First-principles data

According to PBEsol, tetragonal TiFeGa (I4mm) (remark: without LO-TO splitting) has a highest phonon wavenumber at q = 0 (without LO–TO splitting) of 316 cm-1.